Simulation summary

1. CdAs (Pbca), (001) surface, 8.2 Å film: DFT (PBE) computed smallest direct gap 0.709 eV
2. (11-20)-oriented ordered LiZnP$_{0.5}$As$_{0.5}$ surface (R3m), 6.2 Å thin film: DFT (PBE) computed smallest direct gap 1.080 eV
3. PtSnMoSe$_{6}$ (R3), 2D sheet, number of layers: 2: HSEsol (remark: doubtful: the cells may differ in a second way, such as a distortion that only some of them made, so their differences needn't come from the stated change) computed smallest direct gap 0.662 eV
4. GeSb$_{2}$Te$_{4}$ (R3m), 2D sheet, number of layers: 1: hybrid DFT (HSE06) computed smallest direct gap 0.748 eV